AM05 gives MgCdS2 [P3m1] a relative energy E_rel (reference: P-4m2 structure) of -3.68 meV per atom.